| compound | symmetry | method | result |
|---|---|---|---|
| MnThTe$_{3}$ | Cmcm | r2SCAN+rVV10 | 1D u$_{rms}$(Mn) at 0 K 0.057 angstrom; 1D u$_{rms}$(Th) at 0 K 0.032 angstrom; 1D u$_{rms}$(Te) at 0 K 0.039 angstrom |
| NaCuO | I4/mmm | r²SCAN | 1D u$_{rms}$(Na) at 0 K 0.064 angstrom; 1D u$_{rms}$(Cu) at 0 K 0.048 angstrom; 1D u$_{rms}$(O) at 0 K 0.059 angstrom |
| C$_{12}$H$_{24}$INaO$_{6}$ | R-3 | r2SCAN+rVV10 | 1D u$_{rms}$(Na) at 0 K 0.064 angstrom; 1D u$_{rms}$(H) at 0 K 0.139 angstrom; 1D u$_{rms}$(C) at 0 K 0.074 angstrom; 1D u$_{rms}$(O) at 0 K 0.072 angstrom; 1D u$_{rms}$(I) at 0 K 0.062 angstrom |
| SrInF5 | C2/c | r²SCAN | 1D u$_{rms}$(Sr) at 0 K 0.041 angstrom; 1D u$_{rms}$(In) at 0 K 0.033 angstrom; 1D u$_{rms}$(F) at 0 K 0.061 angstrom |